crystal & space group & system & functional & remark & result \\
\hline
monoclinic ZrO2 & P21/c & Os on Zr's site, charge -3, spin 1/2, about C1 symmetry, nucleus: Zr with 7 O at 2.06 to 2.22 Å, 3.55 Å from the atom with the most spin & HSE06 & this charge is never the stable one & net unpaired spin inside the atomic Voronoi polyhedron 0.003 electrons; s-orbital spin population in the atom's PAW sphere 0.001 electrons; d-orbital spin population in the atom's PAW sphere 0.002 electrons \\
β-Si$_{3}$N$_{4}$ & - & Re atom occupying a Si lattice site ($\mathrm{Re_{Si}}$), charge +2, spin 1/2, about Cs symmetry, nucleus: Si with 4 N at 1.71 to 1.77 Å, 3.05 Å from the atom with the most spin & HSE06 & - & net unpaired spin inside the atomic Voronoi polyhedron 0.012 electrons; s-orbital spin population in the atom's PAW sphere 0.004 electrons; p-projected spin magnetization within the atom's PAW sphere 0.007 electrons; d-orbital spin population in the atom's PAW sphere 0.002 electrons \\
4H-SiC & - & Be–Al defect pair ($\mathrm{Be_{Si}}$–$\mathrm{Al_{Si}}$), 4H polytype, charge -1, spin 1, on the hexagonal site of Si and the hexagonal site of Si, about C1 symmetry, nucleus: Si with 4 C at 1.84 to 1.90 Å, 1.87 Å from the atom with the most spin & r2SCAN on HSE06 geometries & the ground state is unsure & net unpaired spin inside the atomic Voronoi polyhedron 0.004 electrons \\
hexagonal La$_{2}$O$_{3}$ & P-3m1, #164 & O–Al defect pair ($\mathrm{O_{i}}$–$\mathrm{Al_{La}}$), charge +1, spin 1/2, about C1 symmetry, nucleus: La with 7 O at 2.34 to 2.82 Å, 5.02 Å from the atom with the most spin & DD-PBE0 on HSE06 geometries & - & net unpaired spin inside the atomic Voronoi polyhedron 0.002 electrons \\
zincblende InP & F-43m, #216 & Pt atom occupying an In lattice site ($\mathrm{Pt_{In}}$), charge +1, spin 1, about Cs symmetry, nucleus: In with 4 P at 2.55 to 2.59 Å, 4.18 Å from the atom with the most spin, mean of 2 alike & r2SCAN on HSE06 geometries & the ground state is unsure & net unpaired spin inside the atomic Voronoi polyhedron 0.022 electrons \\
C & Fd-3m, #227 & Cr at a substitutional site ($\mathrm{Cr_{C}}$), charge -1, spin 1/2, about D2d symmetry, nucleus: C with 4 C at 1.54 to 1.56 Å, 2.96 Å from the atom with the most spin, mean of 4 alike & r2SCAN on HSE06 geometries & - & net unpaired spin inside the atomic Voronoi polyhedron 0.000 electrons \\
diamond cubic Si & - & S at a substitutional site ($\mathrm{S_{Si}}$), charge +1, spin 1/2, about Td symmetry, nucleus: Si with 4 Si at 2.36 to 2.37 Å, 5.87 Å from the atom with the most spin, mean of 12 alike & DD-PBE0 on HSE06 geometries & - & net unpaired spin inside the atomic Voronoi polyhedron 0.006 electrons \\
zincblende GaP & F-43m, #216 & H–O defect pair ($\mathrm{H_{i}}$–$\mathrm{O_{P}}$), charge +1, spin 1/2, about Cs symmetry, nucleus: Ga with 1 H at 2.19 Å and 3 P at 2.33 to 2.34 Å, with the most spin & HSE06 & this charge is never the stable one & net unpaired spin inside the atomic Voronoi polyhedron 0.286 electrons; s-orbital spin population in the atom's PAW sphere 0.054 electrons; p-projected spin magnetization within the atom's PAW sphere 0.247 electrons; d-orbital spin population in the atom's PAW sphere 0.006 electrons \\
wurtzite GaN & P6$_{3}$mc, #186 & Rh interstitial ($\mathrm{Rh_{i}}$), charge +1, spin 1, about C3v symmetry, nucleus: Rh with 6 N at 2.22 to 2.43 Å and 6 Ga at 2.29 to 2.61 Å, part of the defect and with the most spin & r2SCAN on HSE06 geometries & - & net unpaired spin inside the atomic Voronoi polyhedron 1.350 electrons \\
zinc-blende GaAs & F-43m & Au on Ga's site, charge +1, spin 3/2, about C3v symmetry, nucleus: As with 3 Ga at 2.45 to 2.46 Å and 1 Au at 2.52 Å, 2.52 Å from the atom with the most spin, mean of 3 alike & HSE06 & the ground state is unsure & net unpaired spin inside the atomic Voronoi polyhedron 0.292 electrons; s-orbital spin population in the atom's PAW sphere 0.005 electrons; p-projected spin magnetization within the atom's PAW sphere 0.158 electrons; d-orbital spin population in the atom's PAW sphere 0.002 electrons \\
diamond-cubic Ge & Fd-3m, #227 & vanadium interstitial, at the measured lattice, charge +2, spin 3/2, about Td symmetry, nucleus: Ge with 4 Ge at 2.44 Å, 5.02 Å from the atom with the most spin, mean of 4 alike & r2SCAN on HSE06 geometries & - & net unpaired spin inside the atomic Voronoi polyhedron 0.013 electrons \\
monoclinic HfO$_{2}$ & P2$_{1}$/c, #14 & vacancy–Lu defect pair ($\mathrm{V_{O}}$–$\mathrm{Lu_{Hf}}$), charge 0, spin 1/2, on the O site with 3 Hf at a mean 2.08 Å, about C1 symmetry, nucleus: Hf with 6 O at 2.03 to 2.22 Å, with the most spin & PBEsol on HSE06 geometries & - & net unpaired spin inside the atomic Voronoi polyhedron 0.275 electrons \\